{"compound": "SiO2 (amorphous, OH-terminated, rearranged) with Cl substituted for OH at an areal density of 1.4 nm⁻²", "system": "1.45 nm² surface cell", "method": "rev-vdW-DF2//r²SCAN+rVV10", "remark": "one patch of a glass that a learned potential made", "surface-modification-induced change in vacuum level relative to the electrostatic potential at the slab center [eV]": 0.27}
{"compound": "tungsten disilicide (WSi2)", "space_group": "I4/mmm", "system": "C11b crystal stretched along [100] under a constant background P = −2 GPa, stress and strain given as increments from the hydrostatic state, all other stress increments relaxed to zero", "method": "r²SCAN", "remark": "past the first instability in r2SCAN", "tensile stress (true) at 15% extension [GPa]": 39.3, "tensile stress (true) at 15.6% extension [GPa]": 39.4, "tensile stress (true) at 16.2% extension [GPa]": 39.3, "tensile stress (true) at 16.9% extension [GPa]": 38.8, "tensile stress (true) at 17.5% extension [GPa]": 37.5}
{"compound": "a free-standing (011) film of 8 cation layers cut from polar orthorhombic (Pca21) ZrO2", "system": "polar axis c, with 3 HCl taken up on each face per 38 Å² cell", "method": "r²SCAN+rVV10", "remark": "not checked against measurements", "relative energy of the parent bulk polymorph, referenced to bulk monoclinic P21/c [meV per cation]": 34.8}
{"compound": "N2H4* dissociation to NH2NH* + H* at the (10-11) surface of ruthenium", "method": "RPBE//rev-vdW-DF2", "activation energy from the adsorbed reactant [eV]": 0.85, "TS energy vs. gas-phase reactant [eV]": -0.11}
{"compound": "gas-phase dissociative electron attachment e⁻ + ReO2Me → ReO2 + CH3⁻", "method": "ωB97M-V//ωB97X-D3(BJ)", "remark": "not checked against measurements", "thermodynamic energy threshold E_thr at 0 K [eV]": 3.41}
{"compound": "the reaction SiF2* → SiF* + F* on Si-terminated IrSi(011) (axes b < a < c)", "method": "r²SCAN+rVV10//rev-vdW-DF2", "remark": "the same calculation in rev-vdW-DF2 missed its lab check", "activation energy from the adsorbed reactant [eV]": 0.56, "TS energy vs. gas-phase reactant [eV]": -2.88}
{"compound": "gas-phase ion-pair formation e⁻ + GeF4(SMe2) → GeF4⁻ + Me2S⁺ + e⁻", "method": "ωB97M-V//ωB97X-D3(BJ)", "remark": "not checked against measurements", "thermodynamic energy threshold E_thr at 0 K [eV]": 7.54}
{"compound": "a-Al2O3 (7.2 F/nm²)", "system": "O atom (bonded to C) of intact adsorbed CO, adsorbate coverage of 0.90 per nm²", "method": "r²SCAN on r²SCAN+rVV10 geometries", "remark": "one small patch, and a learned potential made the glass; the surface is metastable, as it has a lower form; less sure, as electrons probably drifted into a level that the hole pulls down", "Bader atomic charge q(O) in the core-hole final state, hole charge counted [e]": -0.57, "increase in the adsorbate's Bader electron population with the core hole (an overestimate of the charge transfer)": 0.46}
{"compound": "anatase TiO2 with 3 Hf for Ti in 8 formula units", "system": "one quasi-random cell, stress-free, space group P2, the ideal anatase cell's axes a ≤ b", "method": "GGA-PBEsol", "remark": "the same calculation in r2SCAN+rVV10 missed its lab check; the cell is polar, so this may be a frozen ferroelectric's response", "a-axis soft-mode frequency [1/cm]": 30, "soft-mode frequency along the b axis [1/cm]": 30, "soft-mode frequency (E ∥ c) [1/cm]": 30, "relative contribution of the soft mode to the lattice dielectric constant along a": 0.51, "fractional soft-mode contribution to ε_ion along b": 0.51, "soft-mode dielectric strength normalised to the sum over all polar phonons (E ∥ c)": 0.17}
{"compound": "isolated neutral Be–Ba atom pair", "system": "energetically most favorable electronic state identified", "method": "scalar-relativistic r²SCAN", "gap from the lowest to the next electron configuration found with the atoms 2 Å apart [eV]": 0.51, "gap from the lowest to the next electron configuration found with the atoms 2.2 Å apart [eV]": 0.69, "gap from the lowest to the next electron configuration found with the atoms 2.4 Å apart [eV]": 0.44, "gap from the lowest to the next electron configuration found with the atoms 2.6 Å apart [eV]": 0.08}
{"compound": "a-InGaZnO4 (low density, 5.53 g/cc)", "system": "Zn atom (bonded to 4 O; 3.60 Å from the defect) at an O vacancy holding two H (charge +2; as one H on metal and a hydroxyl; the missing O was bonded to 2 In and 2 Zn; nearest metals In at 1.9 Å, In at 2.1 Å, Zn at 2.4 Å, Zn at 3.1 Å and Ga at 3.6 Å)", "method": "r²SCAN", "remark": "not checked against measurements; a learned potential made the glass; without the cell's charged background, about 0.2 eV higher per unit of positive charge; with the core hole its sign may differ", "Zn 1s binding energy shift in the initial-state approximation, relative to the Zn mean in the pristine film [eV]": 0.58, "initial-state contribution to the Zn 1s binding energy shift, referenced to the same atom with no defect present [eV]": 0.22}
{"compound": "Σ9 (771)/(-5-57) asymmetric tilt CSL boundary about the [1-10] axis in fcc Rh", "method": "GGA-PBEsol", "remark": "not checked against measurements", "W_sep [J m-2]": 4.12}
{"compound": "aqueous half-reaction [MoO2(OH)2(H2O)] + e⁻ ⇌ [MoO(OH)4]⁻", "method": "ωB97M-V/SMD//B3LYP-D4 with no outer waters and a literature proton hydration energy", "remark": "this method missed its lab check; the method's mean absolute error on like measurements is 0.49 V", "E⁰ vs. standard hydrogen electrode [V]": 0.09}
{"compound": "ZrO2 (polar orthorhombic Pca2₁) doped with Sc on 18.8% of the cation sublattice and charge-balanced by vacancies on 4.69% of O sites", "system": "zero external stress, one Zr26Sc6O61 SQS supercell, one domain, index 1 for the long axis and 3 for the polar axis, pointing along P relative to fluorite", "method": "HSE", "remark": "not checked against measurements; the polar phase is strongly distorted; a more distorted form of the stress-free polar phase is lower", "piezoelectric coefficient d31 [pm/V]": 15.5, "piezoelectric coefficient d32 [pm/V]": -6.1, "piezoelectric coefficient d15 [pm/V]": 13.8, "piezoelectric coefficient d24 [pm/V]": 44.9}
{"compound": "gaseous GaH2(OMe)", "system": "name: dihydrido(methoxo)gallium", "method": "ωB97M-V//ωB97X-D3(BJ)", "O 2p contribution to the orbital from which the electron is removed in vertical ionisation [%]": 72, "H 1s contribution to the orbital from which the electron is removed in vertical ionisation [%]": 14, "C 2p contribution to the orbital from which the electron is removed in vertical ionisation [%]": 6, "Ga 4p contribution to the orbital from which the electron is removed in vertical ionisation [%]": 5, "hole-orbital RMS radius (vertical ionisation) [Å]": 1.3}
{"compound": "near-surface B diffusion into the Si-terminated (112) slab of tetragonal MoSi2", "system": "B coverage 1.2 atoms/nm², from the most stable surface site to the most stable subsurface site up to 2.15 Å deep", "method": "r²SCAN+rVV10 + harmonic transition-state theory on rescaled rev-vdW-DF2 geometries and vibrations", "remark": "not checked against measurements", "decimal logarithm of the rate constant k in reciprocal seconds at 200 °C": 9.2, "decimal logarithm of the rate constant k in reciprocal seconds at 300 °C": 9.8, "decimal logarithm of the rate constant k in reciprocal seconds at 400 °C": 10.3}
{"compound": "reaction 4 PtSi(s) + PtCl2(CO)2(g) → 5/2 Pt2Si(s) + SiO2(s) + 2 C(s) + 1/2 SiCl4(g)", "method": "rev-vdW-DF2", "remark": "this method missed its lab check, putting depositions too far uphill", "electronic energy change of the reaction, ΔE [eV]": -7.60, "Gibbs free energy of reaction at 200 °C and 1 bar partial pressure of each gas [eV]": -6.58, "Gibbs free energy of reaction at 300 °C and 1 bar partial pressure of each gas [eV]": -6.39, "Gibbs free energy of reaction at 400 °C and 1 bar partial pressure of each gas [eV]": -6.19}
{"compound": "aqueous conversion of [Ru(C6H4O2)2(H2O)2]⁻ (octahedral, doublet, ligand bound by 4 phenolic O) to [Ru(C6H4O2)(C6H5O2)(OH)(H2O)2]⁻ (octahedral, doublet, ligand bound by 3 phenolic O, protonated at phenolic O)", "system": "balanced by liquid water; ligand, in any protonation state: catecholate", "method": "r²SCAN-D4/SMD//B3LYP-D4 with no outer waters", "remark": "not checked against measurements", "ΔG⦵ at 25 °C [kJ/mol]": 28.5}
{"compound": "a shorted capacitor of polar (Pca21) Hf0.5Zr0.5O2 (001) between Mo(110) electrodes", "system": "8 cation planes thick, ordered alloy, bcc Mo strained to fit the film, abrupt single-domain model, polarization counted from cubic fluorite, with 1 O removed for each outermost cation at its top interface, polarized toward the top interface", "method": "TASK on r²SCAN+rVV10 geometries", "remark": "the same calculation in HSE06 missed its lab check", "Schottky barrier for electrons Φ_Bn (P away from the contact) [eV]": 1.73, "electron Schottky barrier height with polarization pointing toward the interface [eV]": 0.52, "φ_Bp at the interface where P points from the electrode into the film [eV]": 3.58, "Schottky barrier for holes Φ_Bp (P toward the contact) [eV]": 4.78}
{"compound": "monoclinic HfO2", "space_group": "P21/c", "system": "Mn on Hf's site, charge +2, spin 5/2, about C1 symmetry, nucleus: O with 3 Hf at 2.14 to 2.20 Å, 2.92 Å from the atom with the most spin", "method": "HSE", "¹⁷O hyperfine coupling (A_xx + A_yy + A_zz)/3 [MHz]": -9.92, "uniaxial hyperfine constant b of the oxygen-17 nucleus (A∥ = a + 2b) [MHz]": -24.0, "¹⁷O quadrupole coupling constant [MHz]": -12.6, "η_Q": 0.03, "integrated spin magnetization in the atom's Voronoi volume [electrons]": 0.767, "s contribution to the site's PAW-sphere spin magnetisation [electrons]": 0.012}
{"compound": "bare TiO2 anatase (101)", "system": "etch step SF6(g) → F (on 1 Ti) + SF5 (on 1 O) (SF6 breaking its S-F bond), 1.16 nm² surface cell", "method": "rev-vdW-DF2//r²SCAN+rVV10", "remark": "not checked against measurements", "adsorption energy before reaction (negative if bound) [eV]": -0.23, "energy change from the separated reactants to the product [eV]": -1.05}
{"compound": "isolated neutral Cr–Zn atom pair", "system": "lowest state identified, atoms colliding head-on, vs. initial relative kinetic energy", "method": "scalar-relativistic r²SCAN", "remark": "not checked against measurements", "r_min(E = 1 eV) [Å]": 2.002, "r_min(E = 3 eV) [Å]": 1.803, "r_min(E = 10 eV) [Å]": 1.524, "r_min(E = 30 eV) [Å]": 1.252, "r_min(E = 100 eV) [Å]": 0.972, "r_min(E = 300 eV) [Å]": 0.735}
{"compound": "the reaction SiCl3OC(CH3)(CHC(CH3)(O))* → SiCl2OC(CH3)(CHC(CH3)(O))* + Cl* on Co/Si-terminated CoSi(100)", "method": "harmonic transition-state theory on RPBE//rev-vdW-DF2", "remark": "a lower, chelated state may have been missed", "200 °C forward rate constant, log10(k/s⁻¹)": 5.3, "300 °C forward rate constant, log10(k/s⁻¹)": 6.6, "400 °C forward rate constant, log10(k/s⁻¹)": 7.5}
{"compound": "diamond cubic silicon", "space_group": "Fd-3m", "system": "Ba on a lattice site (Ba_Si)", "method": "r²SCAN", "remark": "the spin is unsure", "no. of unpaired e⁻ (charge +1)": 1, "no. of unpaired e⁻ (charge 0)": 0.0, "no. of unpaired e⁻ (charge -1)": 1, "on-site magnetic moment of Ba in the +1 charge state, integrated over the PAW sphere [μ_B]": 0.03, "on-site magnetic moment of Ba in the -1 charge state, integrated over the PAW sphere [μ_B]": 0.01}